Computed values

r²SCAN+rVV10 gives trigonal Au<sub>2</sub>Ca<sub>3</sub>P<sub>4</sub>Zn<sub>2</sub> in P-3m1 a Q<sub>LSP</sub> (−ε′/ε″) at 633 nm of 0.00 and a reflectance (633 nm) of 38 %.